First-principles data

- LaVO3 [C2/m]: HSE06 net magnetization 0.00 μ_B/atom
- Mn-Ga-Al compound MnGaAl3 [No. 74], spin-polarized, FM: r2SCAN net magnetization 0.34 μ_B/atom
- Mn-Fe-Pt-Co compound Mn4FePtCo4 [No. 99]: PBEsol (remark: doubtful: a reported test of magnetic order or of stability may not show what is said of it) net magnetization 1.86 μ_B/atom
- Mn-Rh-Au compound MnRh4Au [No. 2]: HSE03 net magnetization 0.61 μ_B/atom